Within rev-vdW-DF2, HfSeHBr (R3m, #160) is found to have a wavenumber of the lowest-lying optical phonon at the Brillouin zone centre (negative if imaginary) of 119.3 cm⁻¹. Fe2Ni9Sn (P4/mmm, #123) was studied in MACE-MPA-0 (machine-learned potential), where its wavenumber of the lowest-lying optical phonon at the Brillouin zone centre (negative if imaginary) equals 98.36 cm⁻¹. La4NbAs2Te (P2/m, #10) was studied in PET-MAD-S 1.6 (machine-learned potential), where its wavenumber of the lowest-lying optical phonon at the Brillouin zone centre (negative if imaginary) equals -104.5 cm⁻¹. Nb3SnTe6 (P6_322, #182) was studied in MACE-MPA-0 (machine-learned potential), where its wavenumber of the lowest-lying optical phonon at the Brillouin zone centre (negative if imaginary) equals 22.31 cm⁻¹. Within Stillinger-Weber (force field), Cd3Hg2ZnSe6 (P3m1) is found to have a wavenumber of the lowest-lying optical phonon at the Brillouin zone centre (negative if imaginary) of 26.86 cm⁻¹. Pb2LaNbO6 (C2/m, #12) was studied in DFT-PBEsol, where its wavenumber of the lowest-lying optical phonon at the Brillouin zone centre (negative if imaginary) equals -70.80 cm⁻¹. Within DFT (LDA), PtCo3 (Imm2) is found to have a wavenumber of the lowest-lying optical phonon at the Brillouin zone centre (negative if imaginary) of 135.6 cm⁻¹. Within DFT-PBEsol, La4InGaN2 (P-6m2, #187) is found to have a wavenumber of the lowest-lying optical phonon at the Brillouin zone centre (negative if imaginary) of 23.27 cm⁻¹. Within DFT-HSE06, TaMnAl2 (P4/mmm) (remark: doubtful: it relaxed to a cell whose proportions differ from the given one's by over 8%) is found to have a wavenumber of the lowest-lying optical phonon at the Brillouin zone centre (negative if imaginary) of 120.9 cm⁻¹. Within PET-OMat-S (machine-learned potential), HfFeIr2Co2Ga2 (P-4m2) (remark: doubtful: it relaxed to a cell whose proportions differ from the given one's by over 8%) is found to have a wavenumber of the lowest-lying optical phonon at the Brillouin zone centre (negative if imaginary) of 92.39 cm⁻¹. Within PET-OMat-S (machine-learned potential), Ba2Ag4In3Ga (P-4m2, #115) (remark: doubtful: it relaxed to a cell whose proportions differ from the given one's by over 8%) is found to have a wavenumber of the lowest-lying optical phonon at the Brillouin zone centre (negative if imaginary) of -31.38 cm⁻¹. NiPtAgCuTi4 (Pmm2, #25) was studied in EAM (force field) (remark: doubtful: it relaxed to a cell whose proportions differ from the given one's by over 8%), where its wavenumber of the lowest-lying optical phonon at the Brillouin zone centre (negative if imaginary) equals 87.81 cm⁻¹. Within DFT-PBEsol, AuSb2 (Fm-3m) (on the lattice of AuAl2) is found to have a wavenumber of the lowest-lying optical phonon at the Brillouin zone centre (negative if imaginary) of 188.8 cm⁻¹. Within DFT-PBEsol, GaAl3As4 (R3m) (-2% biaxial strain in the (0001) plane) is found to have a wavenumber of the lowest-lying optical phonon at the Brillouin zone centre (negative if imaginary) of 52.85 cm⁻¹, a direction-averaged optical dielectric constant of 10.31 and a directionally averaged long-wavelength refractive index of 3.211. In the lab, Al0.75Ga0.25As (alloy, F-43m) shows a refractive index of 3.027 (film, at 1550 nm, m-line grating coupling). CsLiGeF6 (P312, #149) was studied in PET-MAD-S 1.6 (machine-learned potential), where its wavenumber of the lowest-lying optical phonon at the Brillouin zone centre (negative if imaginary) equals 53.60 cm⁻¹. Na2YSbTe4 (P2/m, #10) was studied in DFT-PBEsol, where its wavenumber of the lowest-lying optical phonon at the Brillouin zone centre (negative if imaginary) equals 39.82 cm⁻¹.